Calculated properties

reaction Al(N(CH3)2)I* → Al(N(CH3)2)* + I* on Al/Cu-terminated θ-CuAl2(101)
functional: RPBE//rev-vdW-DF2
remark: the surface itself rearranges
barrier height from the adsorbed reactant to the transition state: 0.33 eV

GaN in P63mc, N vacancy at the perfect basal screw dislocation, Burgers vector 1/3⟨11-20⟩, line along ⟨11-20⟩, core structure: shuffle set, in the middle of a six-membered ring, one defect per 12.7 Å of line
functional: DFT-r2SCAN
remark: not checked against measurements
charge transition level ε(+1/-1) at the dislocation core, relative to the bulk VBM: 1.94 eV

sapphire (aluminium oxide), pair made of a Si substitutional on Al and a La substitutional on Al, charge 0, spin 1/2, about C1 symmetry, nucleus: O with 1 Si at 1.71 Å, 2 Al at 1.83 to 1.93 Å and 1 La at 2.55 Å, 1.71 Å from the atom with the most spin
functional: PBEsol on HSE06 geometries
remark: this charge is never the stable one
isotropic ¹⁷O HFCC: -118 MHz
axial component of the ¹⁷O hyperfine tensor, (A∥ − A_iso)/2: -11.6 MHz
net spin within the atom's Voronoi cell: 0.082 electrons

amorphous Ga-Zn oxide (Ga:Zn = 5:1), O atom (bonded to 3 Ga and 1 Zn at 1.94 to 2.04 Å), defect-free, quenched sample 8
functional: HSE06 on r2SCAN geometries
remark: such values missed their lab check; a learned potential made the glass
¹⁷O QCC (C_Q): 1.72 MHz

anatase TiO2 with 1 B for Ti and 1 Ta for Ti in 16 formula units, lowest arrangement found, stress-free, space group P1
functional: DFT-PBEsol
remark: not checked against measurements
lowest Γ-point optical phonon frequency (48-atom cell, no LO-TO splitting): 65 cm-1
maximum zone-center optical frequency ω_max for the 48-atom cell excluding LO-TO splitting: 1286 cm-1

low-cristobalite SiO₂(101) carrying 4.9 single (Q³) SiOH groups per 100 Å², reaction O-Mg(C5H5)* + H2 → O-MgH* + CpH (co-reactant's ligand exchange; following O-H* + MgCp2 → O-Mg(C5H5)* + CpH; the grafted Mg is bonded to one O and one OH of the surface), 1.63 nm² surface cell
functional: rev-vdW-DF2//r2SCAN+rVV10
remark: not checked against measurements
ΔE_ads of the pre-reaction complex (negative when bound): -0.05 eV
reaction energy from separated reactants to separated products: 1.20 eV
energy change on going from infinitely separated reactants to surface-bound products, before any desorb: 0.61 eV
desorption energy of the gas-phase product: 0.60 eV

amorphous indium gallium zinc oxide with an atomic ratio of In:Ga:Zn = 10:1:1, O atom (bonded to 3 In and 1 Ga; 2.51 Å from the defect) at interstitial H (charge -1; as H on metal; nearest metals In at 1.7 Å, In at 2.0 Å, In at 3.1 Å, In at 3.5 Å and Ga at 3.7 Å)
functional: LAK on r2SCAN geometries
remark: such values missed their lab check; a learned potential made the glass; usually not the lowest form at this charge
¹⁷O QCC (C_Q): 2.31 MHz

gaseous BHCl, name: chlorohydridoboron
functional: binary-encounter-Bethe (BEB) theory on G0W0 levels//ωB97X-D3(BJ)
remark: this method missed its lab check
peak electron-impact total ionization cross section (TICS): 5.79 Å²

MgAl₂O₄ glass, one H2 molecule, at one cell's bottleneck, in a ring of 2 Al, 2 Mg and 4 O atoms, centred 1.86 Å from the nearest atom of the undisturbed glass, closest contact H to O 1.84 Å, at the transition state
functional: r2SCAN+rVV10
remark: a learned potential made the glass
net Bader charge on the molecule: -0.07 e
length of the intramolecular bond (r_intra): 0.747 Å
largest atomic displacement u_max (glass atoms only): 0.36 Å
deformation energy of the glass: 0.41 eV

rutile tin(IV) oxide in P4₂/mnm, Rh substitutional on Sn, charge +1, spin 1, about D2h symmetry, nucleus: O with 1 Rh at 1.95 Å and 2 Sn at 2.14 Å, 1.95 Å from the atom with the most spin, mean of 2 alike
functional: DFT-HSE06
remark: the sign means little, as η is near 1
¹⁷O C_Q: 5.97 MHz
electric field gradient asymmetry parameter: 0.90

a-InGaZnO₄ surface at a coverage of 6.9 OH/nm², band of the antisymmetric Mo-O stretch of O bonded to Ga and Mo (mixed with the Ga-O stretch of O bonded to Ga and Mo; one mode per cell) at the reacting site after the step O-H* + O-MoO2Cl* → (O)2MoO2* + HCl (earlier: MoO2Cl2 binds at O-H and loses Cl as HCl), 1.2 nm² supercell
functional: DFT-PBEsol
remark: one small patch, and a learned potential made the glass; the product may have lower forms
d_avg of the bonds involved in the stretching mode: 1.848 Å

H-passivated Si(100)-(2×1), each dimer atom bonded to one H, reaction Si-H* + VCl4 → Si-VCl3* + HCl (ligand exchange on a hydrogen-ended surface), surface cell area 1.18 nm²
functional: transition-state theory on rev-vdW-DF2//r2SCAN+rVV10
remark: not checked against measurements
log k (base 10, s⁻¹) referenced to the adsorbed state, T = 300 °C: 2.6
log k (base 10, s⁻¹) referenced to the adsorbed state, T = 400 °C: 4.0